Computed values

SnCd<sub>2</sub>GeAs<sub>4</sub> in I-4; HSE06 hybrid DFT; energy of mixing from CdSnAs2 and CdGeAs2 in the I-42d structure: 2.656 meV/atom